formula  symmetry  system  theory  remark  result
Sn-doped Sr<sub>3</sub>Ti<sub>2</sub>O<sub>7</sub> (Ruddlesden-Popper phase, 2 Ti replaced per 2 formula units)  -  lowest arrangement found, stress-free, space group P21/m, the ideal Ruddlesden-Popper cell's axes a ≤ b, single domain at 0 K and fixed strain  PBEsol  the same calculation in r2SCAN+rVV10 missed its lab check  b-axis relative permittivity between −1 and +1 MV/cm 32.3; induced polarisation along the b axis at 1 MV/cm 2.77 μC cm⁻²; charged energy density for a b-axis field of 1 MV/cm 1.38 J/cm³
amorphous WO3 with 4.1 OH per nm² (a model of tungsten's native oxide)  -  reaction O-H* + HfCpCl3 → O-Hf(C5H5)Cl2* + HCl (HfCpCl3 = trichloro(cyclopentadienyl)hafnium), 1.46 nm² cell  r²SCAN+rVV10  one patch of a glass that a learned potential made  H–Cl separation at the saddle point for the bond that forms 1.39 Å; Hf–O separation at the saddle point for the bond that forms 2.29 Å; O–H separation at the saddle point for the bond that breaks 1.48 Å; Hf–Cl separation at the saddle point for the bond that breaks 2.79 Å; lower limit on the imaginary-mode wavenumber at the TS 221 1/cm; ZPE contribution to the energy of the transition state measured from the separated reactants -0.07 eV
CdS  P63mc  Al on Cd's site at the I2 stacking fault on (0001), charge +1  PBEsol on r²SCAN geometries  not checked against measurements  dopant segregation energy at the site closest to the fault plane, taken from the side of the polar fault with the lower dopant energy, negative values meaning segregation is favored 0.039 eV; minimum segregation energy over sites near the planar fault, for the side of the polar fault on which the defect has the lower energy, negative if bound to the fault 0.002 eV
amorphous Si<sub>3</sub>N<sub>4</sub> with 4.3×10¹⁴ cm⁻² NH<sub>2</sub> and 4.3×10¹⁴ cm⁻² NH  -  HfCl4 adsorbed on a full inhibitor layer of CF3COOH (bound by CF3COOH + NH2* → C2O2F3* + NH3; 3.4 per nm²), less one molecule per cell,, A = 1.16 nm² per cell  HSE06-D3(BJ)//r²SCAN+rVV10  not checked against measurements; one patch of a glass that a learned potential made; the slab has a lower form  E<sub>ads</sub> of the molecule (negative = bound) -1.05 eV
the second transition state in the aqueous cleavage of the Si-O bond of Si(OH)3-OSiH3 (a cluster model of SiO2) by HF2⁻  -  1 further explicit water, etchant at 1 mol/L, associative path; at this point: Si-O breaks and H transfer  B3LYP-D4/C-PCM  -  Si-O bond distance (bond to the leaving group) 2.109 Å; imaginary frequency magnitude 93 1/cm
c-Si  -  B–Zn complex (B<sub>Si</sub>–Zn<sub>Si</sub>), most stable geometry for each charge state  r2SCAN  the pair may not be bound  lowest principal value of the elastic dipole tensor for q = -2, E<sub>F</sub> = E<sub>VBM</sub> (positive = expansive) -11.4 eV; middle principal elastic dipole moment at charge -2, Fermi level at VBM (sign convention: positive expands the crystal) -6.9 eV; highest principal component of the elastic dipole tensor, P<sub>max</sub> (charge state -2, Fermi level at the valence band maximum, positive for expansion of the host) -6.9 eV
gaseous MoCl2(OH)  -  name: dichloro(hydroxo)molybdenum  CCSD(T)//ωB97X-D3(BJ)  not checked against measurements  IP_vert 8.93 eV; adiabatic ionization energy 8.45 eV; EA_vert 1.24 eV; adiabatic electron affinity 1.85 eV; vertical photodetachment energy of the anion 2.91 eV
clean copper (111) surface  -  H2 adsorbed on a full inhibitor layer of HCOOH (bound by HCOOH → CHO2* + ½ H2; 6.7 per nm²), A = 1.48 nm² per cell  RPBE//r²SCAN+rVV10  r2SCAN+rVV10 missed its lab check on layers' densities and losses  E<sub>ads</sub> of the molecule (negative = bound) 0.02 eV
low-density a-InGaZnO<sub>4</sub> (ρ = 5.24 g/cm³)  -  Zn atom (neighbours O at 1.96, 1.98 and 2.03 Å; nearest metal Ga at 2.77 Å; 1.81 Å from the defect) at an O vacancy (charge +1; the missing O was bonded to 1 Ga and 2 Zn; nearest metals Ga at 1.5 Å, Zn at 1.8 Å, Zn at 2.1 Å, Zn at 3.4 Å and Ga at 3.6 Å)  HSE06 on r²SCAN geometries  not checked against measurements; a learned potential made the glass; the isotropic part lacks core polarization; this form is never the stable one in HSE06  ⁶⁷Zn isotropic hf coupling 335 MHz; principal ⁶⁷Zn HFCC (smallest in magnitude) 325 MHz; principal ⁶⁷Zn hyperfine coupling constant of intermediate magnitude 326 MHz; largest-magnitude principal component of the zinc-67 hyperfine interaction 356 MHz
polar orthorhombic (Pca21) HfO<sub>2</sub> with La on 12.5% of the cation sites and Ta on 12.5% of the cation sites  -  σ = 0, single SQS configuration, Hf<sub>24</sub>La<sub>4</sub>Ta<sub>4</sub>O<sub>64</sub>  LDA  -  mean static dielectric constant at fixed strain 25.4; static dielectric constant along the long a axis at fixed strain 21.9; clamped static relative permittivity along b 27.3; static dielectric tensor component ε<sub>33</sub> at fixed strain, with 3 along the polar axis c 27.0
interstitial O in the subsurface of Al/Ni-terminated NiAl(110)  -  7 O adatoms per cell (10.0 nm⁻²), the most weakly bound one moved to its preferred site between 2.15 and 4.3 Å deep while the rest remain adsorbed  rev-vdW-DF2  -  maximum host displacement Δr<sub>max</sub> due to all O atoms in the cell 0.75 Å; energy cost of the host-lattice distortion caused by all O atoms in the cell together 3.90 eV
wurtzite GaN with La on 33.3% of the cation sites  -  stress-free, one quasi-random Ga32La16N48 cell  r²SCAN+rVV10  not checked against measurements  thickness coupling coefficient kt² 2.9 %
adsorbate-free W(110)  -  surface W atom (bonded to 10 W, and to N of the adsorbate; 0.1 Å above the adsorbate-free surface's top heavy atom) beside intact adsorbed SiMe3(NHSiMe3), coverage = 0.88/nm2  PBEsol ΔSCF on r²SCAN+rVV10 geometries  its lab check passed, but had no case like this; at best metastable, as a reacted form is lower  E<sub>B</sub>(W 4f7/2) (E<sub>F</sub> = 0, calibrated to one experimental line) 31.34 eV; W 4f7/2 relative binding energy (substrate line set to zero) -0.05 eV
dissociative ionization of gaseous LaF<sub>2</sub> into LaF + F⁺ + 2 e⁻ by electron impact  -  -  ωB97M-V//ωB97X-D3(BJ)  not checked against measurements; spin-contaminated  thermodynamic threshold (T = 0 K) 24.01 eV
clean Si(001)-2×1 with one Sb atom at the nearest top-layer site of the same type, not bonded to the site  -  reaction PH3(g) → PH2* + H* (dissociative adsorption) at the two atoms of one dimer (bare Si and bare Si), A = 2.36 nm² per surface cell  transition-state theory on r²SCAN+rVV10  this method missed its lab check on barriers  common logarithm of the barrier-crossing frequency per free site, in s⁻¹, from the gas at 1 Torr and 1000 °C 4.5
gas-phase DI channel e⁻ + MoCl<sub>4</sub> → 2e⁻ + MoCl<sub>3</sub>⁺ + Cl  -  -  B2GP-PLYP-D3(BJ)//ωB97X-D3(BJ)  not checked against measurements  thermodynamic threshold (T = 0 K) 12.34 eV